First-principles data

## polar orthorhombic hafnium oxide (Pca2$_1$), pair made of hafnium-site scandium and a hydrogen interstitial, charge state -2, C1 symmetry
HSE06 at r2SCAN's lattice results
mean distance from H to 2 Hf neighbours (for the defect's H): 1.967 Å